Simulation summary

| compound | space group | theory | result |
|---|---|---|---|
| CuCo5 | P-62m | mBEEF | magnetic moment 1.5 μB/atom |
| WSTe | Pm, monoclinic | DD-RSH-CAM | calculated band gap 1.4 eV |